First-principles data

| formula | system | method | remark | result |
|---|---|---|---|---|
| GaN | nearest-neighbor Mg(Ga)–F(i) pair, charge -2, atom: F with 1 Mg at 1.88 Å, 2 Ga at 1.99 Å and 6 N at 2.34 to 2.45 Å, part of the defect | r²SCAN ΔSCF | such values missed their lab check, which had only other elements | F 1s BE shift referenced to the fluorine-on-nitrogen defect with charge +2 -4.04 eV; F 1s initial-state CLS vs. F_N (q = +2) -4.83 eV; final-state contribution to the F 1s core-level shift relative to F on the N site in charge state +2 0.79 eV |
| YAG (Y3Al5O12) | N(O) | r2SCAN | the spin is unsure | no. of unpaired e⁻ (charge +5) 0.0; no. of unpaired e⁻ (charge +4) 1; no. of unpaired e⁻ (charge +1) 2; no. of unpaired e⁻ (charge 0) 1; no. of unpaired e⁻ (charge -1) 0.0; m_loc(N), q = +4, PAW-sphere projection 0.50 Bohr magnetons |
| Ti:HfO2 in the non-polar Pbcn phase, 37.5% Ti on cation sites | stress-free, one quasi-random Hf20Ti12O64 cell | r²SCAN+rVV10 | not checked against measurements | calculated Eg (counting any defect levels) 3.40 eV |
| Ru vacancy on Ru/Si-terminated Pnma Ru2Si(100) | ideal cut, lowest-energy termination | PBEsol | the same calculation in r2SCAN missed its lab check on pure metals' adatoms; a lower form of the defect may exist; may depend on the cell's size; this ideal face wouldn't be stable in equilibrium | energy barrier to migration parallel to [010] 0.24 eV |
| the aqueous equilibrium [Co(H2O)6]³⁺ + Cl⁻ ⇌ [CoCl(H2O)5]²⁺ + H2O | - | DLPNO-CCSD(T)/CBS//B3LYP-D4 plus ωB97M-V/SMD solvation with no outer waters | the same calculation in ωB97M-V/SMD missed its lab check; the method's mean absolute error on like measurements is 9.5 log units; a large T1 diagnostic | log10 of the complex formation constant at 25 °C 19.2 |
| CH2CH2CHC* → CHCH2CHC* + H* on Ru(0001) | - | harmonic transition-state theory on RPBE//rev-vdW-DF2 | - | log10 of the forward rate constant in s⁻¹ at 200 °C 9.5; log10 of the forward rate constant in s⁻¹ at 300 °C 10.1; log10 of the forward rate constant in s⁻¹ at 400 °C 10.6; base-10 logarithm of the per-site reverse rate constant in s⁻¹ at 300 °C and unit coverages 6.9 |
| Ga2O3 with an amorphous structure | O atom (of those within 4 Å) whose 1s level changes most at interstitial H (charge -1) | r²SCAN ΔSCF | not checked against measurements; a learned potential made the glass; some sites aren't minima in HSE06; some sites include a lasting rearrangement of the glass; most sites probably have a lower form | O 1s ΔBE spread (1σ over 16 sites) 0.55 eV |
| amorphous Ga-Zn-O with Ga:Zn = 5:1 | Ga atom (bonded to 4 O; 3.79 Å from the defect) at interstitial H (charge -1; as H on metal; nearest metals Ga at 1.7 Å, Ga at 2.0 Å, Ga at 2.5 Å, Zn at 2.9 Å and Ga at 3.1 Å) | HSE06 on r²SCAN geometries | such values missed their lab check; a learned potential made the glass; usually not the lowest form at this charge | gallium-71 quadrupolar coupling C_Q 14.4 MHz |